First-principles data

OsSb2(110)/GaAs(110) by r²SCAN+rVV10 with HSE06 band edges -> valence band offset ΔEv (positive if lower in GaAs) -0.385 eV, conduction band offset ΔEc (positive if lower in GaAs) -0.806 eV
SrCO3(001)/Ba3Nb2O8(01-12), fit 2 by r²SCAN+rVV10 with HSE06 band edges -> valence band offset ΔEv (positive if lower in Ba3Nb2O8) 0.0520 eV, conduction band offset ΔEc (positive if lower in Ba3Nb2O8) 0.264 eV
CsPbCl3(100)/ZnGa2Se4(001), fit 2 by r²SCAN+rVV10 with HSE06 band edges -> valence band offset ΔEv (positive if lower in ZnGa2Se4) 0.155 eV, conduction band offset ΔEc (positive if lower in ZnGa2Se4) -0.721 eV
R-3m YOF(01-12) on Pnma Ca3SiO(110), fit 2 by r²SCAN+rVV10 with HSE06 band edges -> valence band offset ΔEv (positive if lower in Ca3SiO) -5.20 eV, conduction band offset ΔEc (positive if lower in Ca3SiO) 0.910 eV
Ge3N4(10-10)/CaZnF4(101) by r²SCAN+rVV10 with HSE06 band edges -> valence band offset ΔEv (positive if lower in CaZnF4) 3.76 eV, conduction band offset ΔEc (positive if lower in CaZnF4) -0.241 eV
ferroelectric orthorhombic HfO2(100)/triclinic HfZrO4(001) [baddeleyite (001)] by r²SCAN+rVV10 with HSE06 band edges -> valence band offset ΔEv (positive if lower in HfZrO4) -0.125 eV, conduction band offset ΔEc (positive if lower in HfZrO4) 0.548 eV
RbNdSe2(10-14)/cubic GeTe(110), fit 2 by r²SCAN+rVV10 with HSE06 band edges (remark: 4f levels left out) -> valence band offset ΔEv (positive if lower in GeTe) -1.25 eV, conduction band offset ΔEc (positive if lower in GeTe) 0.973 eV
InSbS3(001)/SrTiO3(100) by r²SCAN+rVV10 with HSE06 band edges -> valence band offset ΔEv (positive if lower in SrTiO3) 0.407 eV, conduction band offset ΔEc (positive if lower in SrTiO3) -0.776 eV
LaSeF(10-10)/PrN(100) by r²SCAN+rVV10 with HSE06 band edges (remark: 4f levels left out) -> valence band offset ΔEv (positive if lower in PrN) -1.75 eV, conduction band offset ΔEc (positive if lower in PrN) 0.284 eV
MgTe2O5(110)/InN(11-20), fit 2 by r²SCAN+rVV10 with HSE06 band edges -> valence band offset ΔEv (positive if lower in InN) 0.420 eV, conduction band offset ΔEc (positive if lower in InN) 3.01 eV
SrGeTeO6(11-20)/CaMg2N2(0001), fit 2 by r²SCAN+rVV10 with HSE06 band edges -> valence band offset ΔEv (positive if lower in CaMg2N2) -2.34 eV, conduction band offset ΔEc (positive if lower in CaMg2N2) -0.396 eV
Ge4As2Te7(0001)/Bi2Se3(0001) by r²SCAN+rVV10 with HSE06 band edges -> valence band offset ΔEv (positive if lower in Bi2Se3) 1.16 eV
AgBr(100)/Mg2NF(001) by r²SCAN+rVV10 with HSE06 band edges -> valence band offset ΔEv (positive if lower in Mg2NF) 0.218 eV, conduction band offset ΔEc (positive if lower in Mg2NF) -1.51 eV
InPO4(011)/Ag2ZnSnS4(001) by r²SCAN+rVV10 with HSE06 band edges -> valence band offset ΔEv (positive if lower in Ag2ZnSnS4) -3.04 eV, conduction band offset ΔEc (positive if lower in Ag2ZnSnS4) 0.161 eV
monoclinic BiVO4(010)/Gd3NbO7(010) by r²SCAN+rVV10 with HSE06 band edges (remark: 4f levels left out) -> valence band offset ΔEv (positive if lower in Gd3NbO7) -0.736 eV, conduction band offset ΔEc (positive if lower in Gd3NbO7) -1.86 eV
La2SiO5(100)/AgTcO4(112) by r²SCAN+rVV10 with HSE06 band edges -> valence band offset ΔEv (positive if lower in AgTcO4) -0.418 eV, conduction band offset ΔEc (positive if lower in AgTcO4) 3.31 eV
ZnGeAs2(100)/Si(110), fit 3 by r²SCAN+rVV10 with HSE06 band edges -> valence band offset ΔEv (positive if lower in Si) 0.175 eV, conduction band offset ΔEc (positive if lower in Si) 0.0801 eV
F-43m InAs(110) on R-3m CuAlO2(01-12) by r²SCAN+rVV10 with HSE06 band edges -> valence band offset ΔEv (positive if lower in CuAlO2) 1.12 eV, conduction band offset ΔEc (positive if lower in CuAlO2) -2.09 eV
Ba2MgWO6(110)/BiFeO3(11-20) by r²SCAN+rVV10 with HSE06 band edges -> valence band offset ΔEv (positive if lower in BiFeO3) -1.06 eV, conduction band offset ΔEc (positive if lower in BiFeO3) -0.147 eV
Ge(100)/BeO(10-10) by r²SCAN+rVV10 with HSE06 band edges -> valence band offset ΔEv (positive if lower in BeO) 4.70 eV, conduction band offset ΔEc (positive if lower in BeO) -4.22 eV
MoSe2(0001)/Ba3Nb2O8(0001) by r²SCAN+rVV10 with HSE06 band edges -> valence band offset ΔEv (positive if lower in Ba3Nb2O8) 0.349 eV, conduction band offset ΔEc (positive if lower in Ba3Nb2O8) -4.44 eV
ScPdSb(100)/NdOBr(001) by r²SCAN+rVV10 with HSE06 band edges (remark: 4f levels left out) -> valence band offset ΔEv (positive if lower in NdOBr) 4.35 eV, conduction band offset ΔEc (positive if lower in NdOBr) -0.743 eV
hexagonal MoS2(0001)/RbO(013) by r²SCAN+rVV10 with HSE06 band edges -> valence band offset ΔEv (positive if lower in RbO) -0.401 eV, conduction band offset ΔEc (positive if lower in RbO) -2.45 eV
SrHBr(001)/PbS(100), fit 2 by r²SCAN+rVV10 with HSE06 band edges -> valence band offset ΔEv (positive if lower in PbS) -2.55 eV, conduction band offset ΔEc (positive if lower in PbS) 1.78 eV